DFT results

We ran r2SCAN+rVV10 on the etch step *Hf + *OH + HF(g) → *Hf-F + H2O(g) (HF turning OH into H2O; once the site has reacted with 1 HF) on uncovered amorphous HfO2 surface (cell area 1.19 nm²) (remark: one patch of a glass that a learned potential made) and found that its length of the new Hf-F bond in the product is 2.14 Å.